Computed values

SnSi2Ge3 (#115), neutral vacant Si site (site 2 of 2), 24-atom simulation cell / HSE06 / computed E_gap (HOMO-LUMO): 0.000 eV
In5AlAs6 (#6) / WC / computed E_gap (HOMO-LUMO): 0.026 eV